Computed values

- an isolated pair of neutral Nb and Cd atoms, lowest electronic state found, relative to the separate atoms: scalar-relativistic CCSD(T) (remark: not checked against measurements) interaction energy ΔE_int at 1 Å 217.0 eV, interaction energy ΔE_int at 1.1 Å 140.4 eV, interaction energy ΔE_int at 1.2 Å 93.09 eV, interaction energy ΔE_int at 1.3 Å 62.58 eV, interaction energy ΔE_int at 1.4 Å 42.39 eV, interaction energy ΔE_int at 1.5 Å 28.85 eV
- F at the (10-12)[1-210] symmetric tilt grain boundary in hcp Ru, one solute atom per 0.69 nm²: RPBE (remark: the same calculation in r2SCAN missed its lab check) ΔE_seg for the most stable segregation site, bulk Ru substitutional reference (negative = attractive) -1.03 eV
- gaseous Pd(PMe3), name: (trimethylphosphine)palladium: ωB97M-V//ωB97X-D3(BJ) proportion of Pd 4d character in the vertically ionised molecular orbital 55 %, proportion of P 3p character in the vertically ionised molecular orbital 23 %, proportion of Pd 5s character in the vertically ionised molecular orbital 9 %, share of the vertical-ionization hole orbital not accounted for by the isolated atoms' occupied shells 6 %, RMS radius of the vertically ionized orbital 1.6 Å
- silicon dangling bond with two Si neighbors and one O neighbor, near the interface between Si(001) and Al2O3, 0.6 Å into the Si from interface 2, the lower (001) face of Si against Al2O3, total charge 0, reaction: Si• + H2O → Si-OH + H: HISS (remark: one path at one site in one model; a route with other bond changes is lower; the released atom ends up bonded, not free; an end point may not be fully relaxed; not checked against measurements) energy at the top of the minimum-energy path relative to the unreacted neutral dangling bond and isolated H2O 0.86 eV
- α-In2Se3-type monolayer of In2S3 at the transition state of uniform reversal with its dipole opposite to the polar form's, the polar form is taken with its fourfold metal below and sixfold above, in an applied vertical field D/ε0, positive upward, atoms held fixed: LDA (remark: not checked against measurements) energy relative to the polar phase under an electric field of -2 V/nm 31.55 meV per 5-atom cell, energy relative to the polar phase under an electric field of -1 V/nm 29.35 meV per 5-atom cell, energy relative to the polar phase under an electric field of -0.4 V/nm 28.06 meV per 5-atom cell, energy relative to the polar phase under an electric field of 0 V/nm 27.21 meV per 5-atom cell, energy relative to the polar phase under an electric field of 0.4 V/nm 26.38 meV per 5-atom cell, energy relative to the polar phase under an electric field of 1 V/nm 25.15 meV per 5-atom cell
- SiO2 on the polar faces of 4H-SiC, interstitial C (charge -1; spin moment 1 μB; 3.1 Å into the 4H-SiC from the interface at the Si face (0001) of 4H-SiC; nearest its centre are C at 0.0 Å, C at 1.4 Å and Si at 1.8 Å) in a stack: PBEsol on HSE06 geometries (remark: atoms' shifts narrowly missed their lab check; one small model of the interface) change in initial-state C 1s binding energy caused by the defect at one atom 1.4 Å from its centre -1.22 eV, change in Si 2p binding energy on introducing the defect (initial-state model, single atom, lower in value of 2 kinds of site 1.8 Å from the defect centre) -0.60 eV, defect-induced Si 2p XPS binding energy shift in the initial-state approximation for the one atom of the higher-valued of 2 types located 1.8 Å from the center of the defect -0.45 eV, change in initial-state Si 2p binding energy caused by the defect at one atom 1.9 Å from its centre -0.65 eV, change in initial-state C 1s binding energy caused by the defect at one atom 2.7 Å from its centre -0.49 eV, change in C 1s binding energy on introducing the defect (initial-state model, single atom, lower in value of 2 kinds of site 2.8 Å from the defect centre) -0.76 eV
- TiN(001)/m-HfO2(010)/TiN(001) stack, O atom (bonded to 1 Ti at 2.25 Å and 4 Hf at 2.27 to 2.50 Å; 2.2 Å into the monoclinic HfO2(010) from the electrode's outer plane) in a stack: r2SCAN ΔSCF (remark: atoms' shifts narrowly missed their lab check; one small model of the interface; the stack has a lower, rebuilt form; the shift's zero is unsure by a few tenths of an eV) O 1s binding energy shift relative to the average in monoclinic HfO2(010) at 3 to 5.5 Å from the metal 0.09 eV
- Si2N2O in Cmc21, Sb on Si's site, in its lowest form at each charge: DD-r2SCAN (remark: not checked against measurements) P_min (q = +1, E_F at VBM), lowest principal value of the elastic dipole tensor P_ij (P > 0 for expansion) 4.5 eV, intermediate principal component of the defect elastic dipole in charge state +1, Fermi energy at the valence-band maximum, positive for a defect that expands the host 5.9 eV, P_1 in the +1 charge state for E_F = E_v (elastic dipole principal values ordered P_1 ≥ P_2 ≥ P_3, positive for dilatation of the crystal) 7.9 eV